Simulation summary

At the optPBE-vdW level, BSiPN4 (R3) shows an electron effective mass of 1.63 m_e.

According to TM, LiZrIrPb (F-43m) has an electron effective mass of 5.06 m_e.

At the GGA-PBEsol level, Al4N3P (Pm) shows an electron effective mass of 0.25 m_e.

At the DFT-LDA level, TlHI2 (C2/c) shows an electron effective mass of 0.39 m_e.

According to SCAN, Cs2PtP2 (Cmcm) has an electron effective mass of 0.65 m_e.

According to optB86b-vdW, Al5PBi2Sb2 (Imm2) has an electron effective mass of 0.06 m_e.

According to DFT-LDA, LiCaCoH6 (F-43m) has an electron effective mass of 0.63 m_e.

At the MS2 level, CsZnAs (P63/mmc) (remark: doubtful) shows an electron effective mass of 0.07 m_e.

At the r²SCAN level, ordered AlAs0.5P0.5 (C222) shows an electron effective mass of 0.31 m_e.

According to TASK, CsTaAs2 (I-42d) has an electron effective mass of 0.32 m_e.

According to r²SCAN, BaB2SiO6 (R-3) (remark: doubtful: two programs disagree under PBEsol) has an electron effective mass of 1.09 m_e.

At the r²SCAN level, PbMoSe4 (I41/a) (remark: doubtful) shows an electron effective mass of 2.30 m_e.

According to GGA-PBEsol, Be2CuScTe4 (I-42m) has an electron effective mass of 0.75 m_e.

At the HISS level, MgZnGe2As4 (I-4) shows an electron effective mass of 0.10 m_e.

According to mTASK, Cs2LiAgThO4 (Cm) has an electron effective mass of 1.25 m_e.

At the PBEsol+D3(BJ) level, AgAuAl2O4 (P-6m2) shows an electron effective mass of 0.53 m_e.

According to r²SCAN, Sr2IrH5 (I4mm) (remark: doubtful) has an electron effective mass of 0.92 m_e.

At the DFT-LDA level, BeHg3S4 (I-42m) shows an electron effective mass of 0.06 m_e.

According to r²SCAN, La2CuPS5 (Ima2) (remark: doubtful) has an electron effective mass of 0.70 m_e.

At the GLLB-SC level, HfTiN2S (I4mm) (remark: doubtful) shows an electron effective mass of 0.43 m_e.

According to GGA-PBEsol, InAl4Sb5 (I-4m2) (remark: doubtful) has an electron effective mass of 0.13 m_e.

At the rev-vdW-DF2 level, CdZn3Se2STe (Cm) shows an electron effective mass of 0.08 m_e.

At the GGA-PBEsol level, MgPb4Se2S3 (Imm2) shows an electron effective mass of 0.19 m_e.

At the DFT-LDA level, Mg2BiSbO6 (R-3) shows an electron effective mass of 0.36 m_e.

According to GGA-PBEsol, YTl2BiS4 (P2/m) has an electron effective mass of 0.23 m_e.

According to r²SCAN, BeHgZnSe3 (Imm2) has an electron effective mass of 0.12 m_e.

According to r²SCAN, Mg4GeS5 (I4) (remark: doubtful) has an electron effective mass of 0.22 m_e.

At the GGA-PBEsol level, Na2CdHfSe2Te2 (Fmm2) (remark: doubtful) shows an electron effective mass of 0.47 m_e.

At the GAM level, CaScLiS3 (C2/m) shows an electron effective mass of 0.58 m_e.

At the GGA-PBEsol level, BaCa2ZnO4 (Cmmm) shows an electron effective mass of 0.67 m_e.

According to r²SCAN, YTlSTe (R3m) has an electron effective mass of 1.04 m_e.

According to r²SCAN, CaSn2Se3 (Immm) has an electron effective mass of 0.18 m_e.